polar orthorhombic ZrO2 whose cation sites are 6.25% Al and 3.12% Ge, with 1.56% of the O sites vacant to compensate, zero stress, one Zr29Al2GeO63 SQS supercell, best unconstrained minimum-energy path found for switching 32 f.u.
functional: r2SCAN+rVV10
remark: not checked against measurements; the polar phase is strongly distorted; may be too low
switching barrier: 78.1 meV per formula unit

the aqueous cleavage of the Si-C bond of Si(CH2SiH3)(OH)2-CH2SiH3 (a cluster model of SiC or SiCO) by HF2⁻, 3 further explicit waters, etchant at 1 mol/L, associative path
functional: B3LYP-D4/C-PCM
remark: this method missed its lab check
Gibbs energy rise at 25 °C (between the two points that set ωB97M-V's barrier): 170.2 kJ/mol

the reaction Ti(NH2)F3* + H* → Ti(NH2)F2* + HF* on N/Ti-terminated TiN(100)
functional: harmonic transition-state theory on r2SCAN+rVV10//rev-vdW-DF2
remark: the same calculation in rev-vdW-DF2 missed its lab check on barriers; freeing the products takes more than this barrier; a reactant or product has no intact minimum
log10 of the forward rate constant in s⁻¹ (200 °C, per site at unit coverages): -14.8
log10 of the forward rate constant in s⁻¹ (300 °C, per site at unit coverages): -9.8
log10 of the forward rate constant in s⁻¹ (400 °C, per site at unit coverages): -6.3

am-InGaZnO4, O atom (bonded to 1 In and 2 Ga; 3.93 Å from the defect) at an O vacancy holding two H (charge +2; as one H on metal and a hydroxyl; the missing O was bonded to 2 In and 1 Zn; nearest metals In at 2.0 Å, In at 2.3 Å, Zn at 2.7 Å, Ga at 3.4 Å and Ga at 3.6 Å)
functional: LAK on r2SCAN geometries
remark: such values missed their lab check; a learned potential made the glass; the structure isn't a minimum in HSE06
quadrupole coupling C_Q of ¹⁷O: 3.86 MHz

missing O atom with F added, near the boundary of amorphous HfO2 on amorphous InGaZnO4, 0.0 Å from interface 1 on the amorphous HfO2 side
functional: hybrid DFT (HSE06)
remark: one site in one model; includes a wider rearrangement of the stack; a lower structure may be missing; not checked against measurements
passivation reaction energy (negative if exothermic) exchanging atoms with F2 molecules (Fermi level at mid-gap of amorphous InGaZnO4): -2.30 eV
passivation reaction energy (negative if exothermic) from HF, releasing 1/2 H2 (Fermi level at mid-gap of amorphous InGaZnO4): 0.60 eV

amorphous In2O3 with an O vacancy, 180-atom supercell, sample 4
functional: hybrid DFT (HSE06)
remark: a learned potential made the glass; not checked against measurements; the highest saddle's energy is only estimated
long-range migration barrier from the deepest site (charge +2): 1.18 eV

HfZrO4 in Pc, no. 7, zirconium vacancy (V_Zr), total spin moment of 1 μB in the -1 charge state and 0 μB in the -2 charge state
functional: DD-r2SCAN
remark: such barriers missed their lab check, and real ones can be far lower
classical capture barrier from the configuration-coordinate curves (electron capture at charge -1): 1.16 eV
Marcus capture barrier (electron capture at charge -1): 1.03 eV

aqueous conversion of [WOCl(OH)2(H2O)2] (distorted octahedral, doublet) to [WOCl(OH)2(H2O)] (square pyramidal, doublet), equation balanced using liquid H2O
functional: r2SCAN-D4/SMD//B3LYP-D4 with no outer waters
remark: not checked against measurements
standard Gibbs energy change at 25 °C: 7.4 kJ/mol

Br2 on unpassivated, bare Ir(111), coverage 0.98 per nm², reacted: split into 2 × Br (on Ir), 1 Br-Br bond opened
functional: RPBE
remark: the same calculation in r2SCAN+rVV10 missed its lab check
reactive adsorption energy from the gas (negative if exothermic): -2.49 eV

β-MoSi2, arsenic in an interstitial position (As_i), best-case growth conditions for incorporation, μ_As = -0.02 eV with the elemental standard state as zero
functional: r2SCAN with HSE06 band edges
remark: an unsure finite-size correction; a lower state may be missing; not checked against measurements
formation energy with Fermi level at valence band top (charge -1): 9.67 eV
formation energy with Fermi level in mid gap: 9.40 eV

GaN, palladium replacing gallium (Pd_Ga), total spin moment of 3 μB in the 0 charge state and 2 μB in the -1 charge state
functional: DD-r2SCAN + one-dimensional multiphonon theory with HSE06 coupling
remark: from an extrapolated curve; depends on where the coupling is taken; such values missed their lab check badly, and real capture can be far faster
direct multiphonon capture cross-section at 300 K (electron capture at charge 0): 1.5e-21 cm²

Si0.5Ge0.5(100)-(2×1) with one H per dimer atom, etch step (*Ge)2(*SiH)GeH + HF(g) + HF(g) → (*Ge)2(*SiH)GeF + HF(g) + H2(g) (HF replacing H, with a second HF as the proton's relay), surface unit cell of 1.22 nm²
functional: ωB97M-V//r2SCAN+rVV10
remark: r2SCAN+rVV10 missed its lab check on barriers; one random arrangement of the alloy
activation barrier (from the adsorbed state): 1.28 eV
transition-state energy (relative to the separated reactants): 0.77 eV
reverse barrier (from an intermediate): 1.66 eV

the reaction Al(CH3CH(CH2)CH3)2* + RuCl2(CO)3* → Al(CH3CH(CH2)CH3)2Cl* + RuCl(CO)3* on Al-terminated RuAl(100)
functional: rev-vdW-DF2
Ru-Cl distance in the transition state (breaking bond): 3.01 Å
Al-Cl distance in the transition state (forming bond): 4.16 Å
magnitude of the transition state's imaginary frequency (rigid slab): 128 cm-1
net Bader charge on the adsorbate in the transition state: -2.22 e
zero-point correction to the forward barrier: -0.04 eV

amorphous Si3N4, surface groups: 4.3 NH2/nm² + 4.3 NH/nm², reaction RuCpEt(CO)2 → Ru(C5H5)Et(CO)* + CO (RuCpEt(CO)2 = dicarbonyl(cyclopentadienyl)(ethyl)ruthenium) at a full inhibitor layer of acetic acid (bound by AcOH + NH2* → C2H3O2* + NH3; 4.3 per nm²), 1.16 nm² surface unit cell
functional: r2SCAN+rVV10
remark: not checked against measurements; its edge-sharing tetrahedra may be unusually reactive; one patch of a glass that a learned potential made; the slab has a lower form
reaction energy (from the separated reactants to the adsorbed products): 2.22 eV
reaction energy (from the separated reactants to the separated products): 2.26 eV

clean Cu(111) surface, C atom (bonded to 2 H and 2 C; one of 2 alike) of intact adsorbed BuNH2, areal coverage of 1.14 per square nanometer
functional: PBEsol ΔSCF on r2SCAN+rVV10 geometries
remark: its lab check passed, but had no case like this; the hole is probably overscreened in this small cell
core-level C 1s binding energy (from the Fermi level, calibrated to one measured line): 285.04 eV

Si(100)-p(2×2) (clean, buckled dimers), Ti atom (in I3Ti; bonded to 3 I, and to 3 Si of the surface) of reacted TiI4 (split into I3Ti (on Si) and I (on Si)), areal coverage of 0.85 per square nanometer
functional: r2SCAN ΔSCF on r2SCAN+rVV10 geometries
remark: its lab check passed, but had no case like this; its calibration, in a metal, may not carry over; other products may be lower; less sure, as electrons probably drifted into a level that the hole pulls down; less sure for a transition metal in a compound
core-level Ti 2p3/2 binding energy (from the vacuum level of the adsorbate-free surface, calibrated to one measured line): 460.15 eV

Si-H bond cleavage in SiH(GeH3)2-H (SiGe cluster model) by aqueous HF2⁻, associative pathway, 3 additional explicit waters, etchant concentration 1 mol/L
functional: PBE0-D3(BJ)/SMD//B3LYP-D4
remark: this method missed its lab check; the change with temperature is unreliable
log10 of the Eyring rate per bond in s⁻¹ (80 °C, 1 mol/L of etchant): -0.3

clean NiSi(010) slab (Miller indices referred to the Pnma cell with b shortest), Si atom (bonded to 3 Cl and Si; one of 2 alike) of intact adsorbed Si2Cl6, areal coverage of 0.89 per square nanometer
functional: PBEsol ΔSCF on r2SCAN+rVV10 geometries
remark: not checked against measurements; the thin slab distorts; the surface is metastable, as it has a lower form; at best metastable, as a reacted form is lower
core-level Si 2p3/2 binding-energy shift (relative to Si bonded to 3 Cl and Si in gaseous Si2Cl6, after adding the adsorbate-free surface's work function): -1.44 eV

MgO in Fm-3m, no. 225, under [111] uniaxial tensile stress
functional: DFT (r2SCAN)
remark: past the first instability in r2SCAN
distance between the Mg-O neighbours that the load stretches most (at 32.5% tensile strain): 2.362 Å
distance between the Mg-O neighbours that the load stretches most (at 35% tensile strain): 2.388 Å
distance between the Mg-O neighbours that the load stretches most (at 37.5% tensile strain): 2.414 Å
distance between the Mg-O neighbours that the load stretches most (at 40% tensile strain): 2.440 Å
distance between the Mg-O neighbours that the load stretches most (at 42.5% tensile strain): 2.466 Å
distance between the Mg-O neighbours that the load stretches most (at 45% tensile strain): 2.493 Å

bare W(110), ordered monolayer of the alkyne C8H6 (R-C≡CH → RCC* + ½ H2, R = phenyl), 4.72 molecules per nm², 2 per cell
functional: optB88-vdW on rev-vdW-DF2 geometries
remark: not checked against measurements; noisy by about 0.05 eV
work function of the uncoated surface: 5.05 eV

reaction Al(C2H5)(EtCp)* → Al(C2H5)* + (EtCp)* on Al/Co-terminated CoAl(110)
functional: r2SCAN+rVV10//rev-vdW-DF2
remark: this method puts whole depositions too far uphill; the program warned about an electronic state; the slab's lower magnetic state isn't used
reaction energy (each species adsorbed separately): 0.23 eV

H3PO4-mediated Si–N bond cleavage in the Si(NH2)2(OH)-NHSiH3 cluster model of SiN_x in water, associative pathway, 3 additional explicit waters, etchant concentration 1 mol/L
functional: DLPNO-CCSD(T)/CBS//B3LYP-D4 plus ωB97M-V/SMD solvation
remark: this method missed its lab check; the change with temperature is unreliable; probably overstates the barrier, as another protonated group would leave first; ωB97M-V's Si-N barriers are far below those from measured etch rates
log10 of the Eyring rate per bond in s⁻¹ (80 °C, 1 mol/L of etchant): 3.6
log10 of the Eyring rate per bond in s⁻¹ (160 °C, 1 mol/L of etchant): 5.1

In-Ga-Zn oxide (amorphous, 2:1:1 metal atomic ratio), O atom (bonded to 1 In and 2 Ga at 1.84 to 2.19 Å), pristine structure from quench run 6
functional: r2SCAN with semicore states
remark: such values missed their lab check; a learned potential made the glass
quadrupole coupling C_Q of ¹⁷O: 5.13 MHz

C in Fd-3m, no. 227, uniaxial tension along [100] superimposed on a constant hydrostatic tensile stress of 2 GPa, other stress components relaxed, stress and strain relative to the hydrostatic state
functional: DFT (r2SCAN)
stiffness of the softest long-wavelength acoustic wave (at 30% tensile strain): 18.7 GPa